- Al4Cu9La (space group I4/mcm, no. 140): r2SCAN meta-GGA interband ε_2 at 3 eV 8.9, interband ε_2 at 5 eV 6.9